Within r2SCAN+rVV10, Si0.65Ba0.23Ca0.12O1.65 glass (remark: a learned potential made the glass) is found to have a density of 3.387 g/cm3, an elastic modulus (E) of 57.5 GPa, a mean coordination of the cations of 5.04, an average bond distance of 2.143 Å and a formation energy E_f of -3.13 eV per atom.